| Compound | Symmetry | System | Method | Remark | Result |
|---|---|---|---|---|---|
| In₂Ga₆P₇As | R3m, #160 | - | OFR2 | - | computed maximum bandgap in the neighbourhood of the Fermi energy 0.947 eV; computed electronic gap between occupied and empty levels 0.947 eV |
| Co3ZnGa2 | P4/mmm | - | SevenNet-0 (machine-learned potential) | - | Hill-averaged shear modulus G_H 56.48 GPa; Hill Young's modulus E_H 153.2 GPa; C11 209.1 GPa; C12 165.3 GPa; C13 162.2 GPa; C33 206.4 GPa |
| Zn₆S₄SeTe | Cm, #8 | neutral Te antisite on the Zn site (site 4 of 6), 36-atom cell | HSE06 | - | average outward breathing displacement of the defect's nearest neighbours 0.246 Å; largest displacement of a host atom 0.356 Å |
| Sc₅Co₄Sn | P4/mmm, #123 | - | r2SCAN | doubtful: it relaxed to a cell whose proportions differ from the given one's by over 8% | atomic volume 17.0 A^3/atom |
| rock-salt gadolinium monophosphide | - | (0 0 1) face, 11.3 Å film | r2SCAN | - | magnetic moment 3.50 μ_B/atom |
| BaCaMgZn | F-43m, #216 | neutral Mg-site vacancy, 32-atom cell | r2SCAN | - | average outward breathing displacement of the defect's nearest neighbours -0.021 Å; largest displacement of a host atom 0.161 Å |
| Ag₂AlF₅ | Immm, #71 | - | PBEsol | - | electron effective mass 0.54 m_e |
| Pd₂Sn₄Sb | R-3m, #166 | neutral Sn antisite on the Sb site, 28-atom cell | LAK | - | density of states N(E) averaged over approximately E_F ± 0.4 eV 0.419 states/eV per atom |
| V₃Se₄ | C2/m, #12 | - | r2SCAN | doubtful | density of states N(E) averaged over approximately E_F ± 0.4 eV 0.442 states/eV per atom; spin polarization near the Fermi level 38.65 % |
| AuAg8 | I4/mmm | (100) surface, 8.6 Å film | vdW-DF | - | work function 3.98 eV |
| ZrSSe | P3m1 | As substituting for Se (site 5 of 5), 1 in 15 | PET-OMat-S+D3(BJ) (machine-learned potential) | - | substitution energy E_sub 2.09 eV |
| Nb5Ge | Cmmm | - | LDA | - | density of states N(E) averaged over approximately E_F ± 0.4 eV 0.874 states/eV per atom |